Computed values

Compound; Space group; Functional; E_f [eV atom⁻¹]
Sc3MoO6; Ia-3, #206; r²SCAN+U; -3.45